Simulation summary

a-InGaZnO4 (cooling rate 270 K/ps), Zn atom (bonded to 4 O; 3.72 Å from the defect) at an O vacancy (charge 0; the missing O was bonded to 1 In, 1 Ga and 2 Zn; nearest metals Ga at 1.5 Å, In at 1.9 Å, Zn at 2.2 Å, Zn at 2.5 Å and In at 3.5 Å)
functional: LAK on r2SCAN geometries
remark: such values missed their lab check; a learned potential made the glass
zinc-67 quadrupolar coupling C_Q: 25.2 MHz